DFT results

Task: estimate the LDA result for ordered RhPSe₀.₅S₀.₅ (space group P2₁) (remark: doubtful: it includes the strain energy of another functional's geometry).
Answer: energy of mixing from RhPSe and RhPS in the P213 structure 14.89 meV/atom